1. monoclinic HfO2 (P21/c), Be on Hf's site, charge -1, spin 1/2, about C1 symmetry, nucleus: O with 3 Hf at 2.11 to 2.24 Å and 1 O at 2.19 Å, with the most spin: DD-PBE0 on HSE06 geometries (remark: this charge is never the stable one) isotropic ¹⁷O HFCC -35.7 MHz, electron–nuclear dipolar coupling constant T for ¹⁷O (A∥ = A_iso + 2T) -103 MHz, oxygen-17 quadrupole coupling constant (QCC) -10.6 MHz, net unpaired spin inside the atomic Voronoi polyhedron 0.651 electrons